Simulation summary

rev-vdW-DF2 predicts that AsS2 (C2/m) has a lattice constant a of 13.27 Å, a lattice constant b of 3.719 Å, a lattice constant c of 5.312 Å, a density of 3.729 g/cm³, a mean distance to the nearest neighbour of 2.203 Å and a β of the conventional cell of 109.2 °.
r²SCAN gives AgCd2GaTe4 (I-42m, #121) (remark: doubtful: it includes the strain energy of another functional's geometry) a formation energy of -0.45 eV per atom.
PET-OMat-S+D3(BJ) (machine-learned potential) predicts that Ga5Al3TeSe7 (P3m1, #156) has a lowest optical phonon at the zone centre (negative if imaginary) of 10.98 cm⁻¹.
GGA-PBEsol predicts that Nb2WMo5 (Imm2, #44) has a volume of 15.9 Å³ per atom.
BEEF-vdW predicts that CsBrF2 (P63/mmc) has an electron effective mass of 1.25 electron masses.
GGA-PBEsol gives Zn5HgSe6 (P1) an onset of strong absorption (10 per μm) of 2.120 eV, a reflectance at 589 nm of 37.14 %, a refractive index at 589 nm of 4.069, an extinction coefficient at 589 nm of 0.446, a refractive index at 193 nm of 1.557 and an extinction coefficient at 193 nm of 2.251.
BEEF-vdW predicts that BaPdNiAl5 (Imm2, #44) has a density of states within about 0.2 eV of the Fermi level of 0.352 states/eV per atom.
r²SCAN predicts that KNbS2 (P-6m2, #187) has an elastic Debye temperature of 422.1 K.
vdW-DF2 gives Hf4Se5S3 (Pm, #6) a formation energy of -1.51 eV per atom.
r²SCAN gives Ag2Sn3GeAs6 (P1) a formation energy of -0.03 eV per atom.
MACE-MPA-0 (machine-learned potential) gives orthorhombic monostrontium ruthenate (+2.25% shear, axes [010] and [100]) an energy relative to the unstrained cell of 1.200 meV/atom and a shear stress of 1.356 GPa.
optB88-vdW predicts that CsKNaYCl6 (F-43m, #216) has an electron effective mass of 0.44 electron masses.
GGA-PBEsol predicts that C3H9Br2IO (C2/c, #15) has a volume of 14.3 Å³ per atom.
PET-OMAD-S+D3(BJ) (machine-learned potential) predicts that ZnBi2Te (R3m, #160) (constrained to the ZnSb2Te lattice) has an elastic constant C44 of 9.10 GPa and a Poisson's ratio (Hill average) of 0.404.
PET-OMat-S (machine-learned potential) gives VFe2Pt2 (C2/m, #12) a volume of 13.6 Å³ per atom.
HSE06+D3 gives AsH4Br (P4/nmm, #129) a calculated band gap of 5.03 eV.
HSE gives CsO2I (C2/c) a calculated band gap of 2.97 eV.
PET-MAD-S 1.6 (machine-learned potential) predicts that Hg2Zn4SSe5 (Cm, #8) has a formation energy of -0.66 eV per atom.
GGA-PBEsol gives Co2PdPt4 (I4mm, #107) a magnetic moment of 0.74 μB per atom.
r²SCAN predicts that Ge2SnO4 (C2/m) has a mean distance from the Ge site to its 4 nearest neighbours of 2.249 Å.
MACE-MPA-0+D3(BJ) (machine-learned potential) gives TiZr3S6Se2 (R-3m, #166) a volume of 22.4 Å³ per atom.
G0W0+BSE predicts that 2H-YCuO2 (P63/mmc) has a binding energy of the lowest direct exciton of 1.048 eV, an energy of the lowest bright exciton of 3.699 eV and a refractive index at 589 nm with excitons of 2.283.
GGA-PBEsol predicts that Ba2SrIn3Si3H3 (R3, #146) has an onset of strong absorption (10 per μm) of 1.122 eV, a reflectance at 589 nm of 50.70 %, a refractive index at 589 nm of 4.874, an extinction coefficient at 589 nm of 2.246, a refractive index at 193 nm of 0.832 and an extinction coefficient at 193 nm of 1.752.
GGA-PBEsol gives Pt2PdNiSi4 (Pm) a density of states within about 0.2 eV of the Fermi level of 0.267 states/eV per atom.